Simulation summary

formula; case; method; HOMO energy relative to the vacuum level on the atom's side [eV]; E_LUMO vs. vacuum level on the side with the atom [eV]
one Au atom on free-standing monolayer 1H-WSe2 with one Se vacancy in the upper face; where it lands from above, in a periodic sheet of 80 atoms; HSE06+rVV10 on r2SCAN+rVV10 geometries; -4.64; -3.90
lone potassium atom on a free-standing one-layer 1T-HfSe2 membrane with two Se vacancies, one in each face and as near each other as possible; adsorption minimum, periodically repeated 46-atom sheet; HSE06+rVV10 on r2SCAN+rVV10 geometries; -4.14; -3.87